Computed values

* TiN (100), bare, (cyclopentadienyl)indium adsorbed, lateral cell area: 1.16 nm²: rev-vdW-DF2//r2SCAN+rVV10 (remark: not checked against measurements; its electronic state is in doubt) molecular adsorption energy (negative if bound) -0.66 eV